Computed values

BEEF-vdW gives Sn<sub>2</sub>S<sub>3</sub>Te (P3m1, #156) (remark: doubtful: it relaxed to a cell whose proportions differ from the given one's by over 8%) a volume of 28.0 Å³/atom.
PET-OMat-S (machine-learned potential) gives Nb<sub>3</sub>W<sub>5</sub> (Cmmm, #65) an energy of formation of -0.03 eV/atom.
DFT-PBEsol gives BePbZn<sub>2</sub>S<sub>4</sub> (I-42m, #121) an elastic constant C44 of 19.72 GPa.
DFT-r2SCAN gives InAlO<sub>3</sub> (R-3, #148) an energy of formation of -2.57 eV/atom.